Calculated properties

| formula | space group | functional | result |
|---|---|---|---|
| OsSbP | P2_1/c | r2SCAN | computed Eg 0.55 eV |
| NaAlS2 | C2 | r2SCANh | cell volume per atom 20.3 Å^3/atom |
| LaFeOsO6 | R3 | the learned potential PET-OMATPES, at its own relaxed structure and not DFT's | equilibrium volume predicted by a machine-learned interatomic potential 12.66 Å^3/atom; E_f (MLIP energies, MLIP-relaxed geometries) -1.889 eV atom⁻¹; energy relative to competing phases from a machine-learning potential at its own optimized geometries 74 meV per atom |
| RbAcW2O8 | I-4 | HSE06 | formation energy per atom -2.56 eV atom⁻¹ |